Computed values

crystal	system	method	remark	result
amorphous Ga-Zn-O with Ga:Zn = 5:1	Ga atom (bonded to 4 O; to 5 O without the defect; 1.98 Å from the defect) at an O vacancy (charge +2; the missing O was bonded to 4 Ga; nearest metals Ga at 2.0 Å, Ga at 2.1 Å, Ga at 2.3 Å, Ga at 2.4 Å and Ga at 3.6 Å)	r²SCAN	such values missed their lab check; a learned potential made the glass	⁷¹Ga NMR quadrupolar coupling parameter C_Q -17.7 MHz; asymmetry parameter η of the electric field gradient tensor 0.11
amorphous Ga-Zn oxide (Ga:Zn = 2:1)	Ga atom (bonded to 4 O; 4.00 Å from the defect) at interstitial H (charge +1; as a hydroxyl; nearest metals Ga at 2.3 Å, Zn at 2.6 Å, Zn at 2.6 Å, Ga at 3.0 Å and Zn at 3.3 Å)	LAK on r2SCAN geometries	such values missed their lab check; a learned potential made the glass	⁷¹Ga NMR quadrupolar coupling parameter C_Q -15.7 MHz
Ga₂O₃ in the amorphous state	Ga atom (bonded to 5 O at 1.86 to 2.01 Å), non-defective cell, melt-quench realization 8	r2SCAN with semicore states	such values missed their lab check; a learned potential made the glass	⁷¹Ga NMR quadrupolar coupling parameter C_Q 12.0 MHz